At the MS-PBEl level, delta-AuSn in P6_3/mmc, no. 194 shows a near-Fermi-level density of states (DOS, window half-width ≈ 0.4 eV) of 0.315 states/eV per atom.
At the LDA level, cadmium at the indium position (CdIn) in ZrNi4In in F-43m, no. 216 (1 in 4) shows a near-Fermi-level density of states (DOS, window half-width ≈ 0.4 eV) of 0.824 states/eV per atom.